Calculated properties

Crystal; Space group; Theory; Magnetic moment [μB/atom]
BaHfBr6; P63/m; r²SCAN+rVV10; 0.00
Hg3S2; P3221, No. 154; HSE06+D3; 0.00
Hf5Rh3; P63/mcm; r2SCAN; 0.00
PtMgBaSi2; P4/nmm, No. 129; r2SCAN; 0.00
Ni2Ta4Ti2Si; I4/mcm, No. 140; r2SCAN; 0.00
CsAgHfF6; P4/nmm; r2SCAN; 0.00
Ac2SeF4; R3m; r²SCANh; 0.00
orthorhombic perovskite EuCsBr3; -; PBE; 1.40
Y2CaC; P-3m1, No. 164; r2SCAN; 0.13
Ca3BaAs2O; I4mm, No. 107; r²SCAN+rVV10; 0.00
W2TaBP2; Amm2, No. 38; PBE; 0.00
VK2Cl4F2; C2/m, No. 12; r²SCAN+rVV10; 0.00